The reaction Hf* + 4 F* + TMEDA(g) → Hf vacancy + HfF4(TMEDA)(g) (TMEDA = tetramethylethylenediamine) at a top Hf atom (originally bonded to already come out onto the surface, 6.3 Å from its site, and has 6 F) on fluorinated monoclinic HfO2(-111), with 18.3 F per nm² (in a rebuilt form of the surface, 1.31 nm² cell) was studied in RPBE//r2SCAN+rVV10 (remark: not checked against measurements; the surface has many rebuilt forms, and lower ones may exist; the surface is metastable, as it has a lower form), where its overall reaction energy per atom removed equals 0.05 eV.

the aqueous reaction Si(OH)3(N(CH3)2) + H2O → CH3(NHCH3) + Si(OH)4 (undissociated molecules at 1 mol/L in pure water, no explicit solvent) was studied in DLPNO-CCSD(T)/CBS//B3LYP-D4 plus ωB97M-V/SMD solvation (remark: checked against only a few measurements), where its free energy of reaction ΔGr (T = 25 °C) equals -62.4 kJ/mol.

initially bare Al(110), after adsorbing 13.3 N per nm² (0.90 nm² cell) was studied in rev-vdW-DF2//r2SCAN+rVV10 (remark: a rebuilt layer, which a real surface needn't reach; r2SCAN+rVV10 missed its lab check on level shifts), where its Φ equals 3.49 eV and its ΔΦ relative to the unmodified surface equals -0.77 eV.

The etch step (*Ge)2(*GeCl)GeCl + HF(g) → (*Ge)2(*GeCl)GeF + HCl(g) (HF replacing Cl) on Ge(100)-(2×1), with one Cl on each dimer atom (1.28 nm² cell) was studied in transition-state theory on RPBE//r2SCAN+rVV10 (remark: r2SCAN+rVV10 missed its lab check on barriers), where its base-10 logarithm of the reaction rate in s⁻¹ per unoccupied site, starting from the gaseous reactant at 1 Torr and 25 °C equals -18.2, its base-10 logarithm of the reaction rate in s⁻¹ per unoccupied site, starting from the gaseous reactant at 1 Torr and 250 °C equals -9.2 and its base-10 logarithm of the reaction rate in s⁻¹ per unoccupied site, starting from the gaseous reactant at 1 Torr and 600 °C equals -4.3.

Within r2SCAN+rVV10, one Ti atom on free-standing monolayer h-BN with a 21.8° tilt boundary of pentagons and heptagons, with B-B bonds (at the transition state for passing through) is found to have an energy penalty for distorting the sheet of 6.93 eV.

the gas-phase dissociative electron attachment e⁻ + Ti(NHMe)(OMe)3 → Ti(OMe)3⁻ + NHMe was studied in B2GP-PLYP-D3(BJ)//ωB97X-D3(BJ) (remark: not checked against measurements), where its thermochemical reaction threshold ΔE(0 K) equals 3.32 eV.

Within B2GP-PLYP-D3(BJ)//ωB97X-D3(BJ), gaseous GaH2(NH2) (name: amidodihydridogallium) (remark: not checked against measurements) is found to have an ionization energy (adiabatic) of 9.14 eV.

Within r2SCAN+rVV10, o-Hf0.5Zr0.5O2 (Pca2₁, polar) ((111) film at +1% biaxial strain, one quasi-random Hf16Zr16O64 cell) (remark: not checked against measurements) is found to have a calculated Eg of 4.55 eV.

Within a collision-limit estimate on ωB97M-V//PBE0-D3(BJ) with Lindemann falloff, the gas-phase reaction Si(CH3)3(N(C(CH3)(NCH3))(CH3)) → Si(CH3)3(N(C(CH3)(N))(CH3)) + CH3 (remark: not checked against measurements) is found to have a decadic logarithm of the maximum rate coefficient in s⁻¹ at 300 °C in 100 Pa of N2 of -10.5.

Within PBE0-D3(BJ)/SMD//B3LYP-D4, Si–Si bond cleavage in the silicon cluster model Si(SiH3)F2-SiH3 by two HF molecules in aqueous solution (3 further explicit waters, etchant at 1 mol/L, its parts already together, an alternative to the lowest path found, associative path) (remark: this method missed its lab check; the vibrations don't confirm a saddle) is found to have a Gibbs free energy barrier at 25 °C (largest rise from the reactants or any preceding minimum) of 94.7 kJ/mol.

CCO on the (321) surface of molybdenum was studied in optB88-vdW//rev-vdW-DF2 (remark: the same calculation in rev-vdW-DF2 missed its lab check), where its energy of formation from CH4(g), H2O(g) and H2(g) equals 1.51 eV.

Within HSE06+rVV10 on r2SCAN+rVV10 geometries, K/1T-PtSe2 monolayer with one upper-face Se monovacancy (one K atom, no substrate) (remark: not checked against measurements; may not be converged) is found to have a penetration barrier from above, relative to the landing site of 4.52 eV and an energy barrier for penetration through the sheet from below, measured from the landing site of 4.22 eV.